First-principles data

With rVV10, we obtain for a neutral S vacancy (V_S) (site 5 of 5) in Mo₃ReS₅Se₃ (Cm, #8) (24-atom cell, from the pure elements) a ΔEf of 3.07 eV. With r²SCAN, we obtain for a neutral F interstitial defect (Fᵢ) in ordered AlP₀.₈As₀.₂ (Cm, #8) (50-atom cell, from the pure elements) a ΔEf of -2.07 eV. Calculations on a neutral Ca vacancy (next to 5 Al and 2 Si) in Ca4Al3Si (Pmm2) (32-atom cell, from the pure elements) with MACE-MPA-0 (machine-learned potential) yield a ΔEf of 2.35 eV. Calculations on a neutral Te vacancy (site 4 of 5) in Zn8SeTe7 (Cm) (32-atom cell, from the pure elements) with GGA-PBEsol yield a ΔEf of 2.99 eV. Calculations on a neutral Co vacancy (V_Co) (12-fold site) in Co₇Ge₃Si₃Zr₄ (R3m, #160) (34-atom cell, from the pure elements) with PET-OMat-S (machine-learned potential) yield a ΔEf of 1.60 eV. Calculations on a neutral C vacancy (site 5 of 7) in GeSi7C7Sn (Cm) (48-atom cell, from the pure elements) with GGA-PBEsol yield a ΔEf of 1.38 eV. With r2SCAN+D3(BJ), we obtain for a neutral As vacancy (V_As) (site 5 of 7) in Al₄As₇In₄P (R3m, #160) (48-atom cell, from the pure elements) (remark: doubtful: it includes the strain energy of another functional's geometry) a ΔEf of 2.96 eV. Calculations on neutral antisite Al on the Cd sublattice (Al_Cd) in aluminate sodalite Al₆Cd₄O₁₂S (46-atom cell, from the pure elements) with SevenNet-l3i5 (machine-learned potential) yield a ΔEf of -2.19 eV.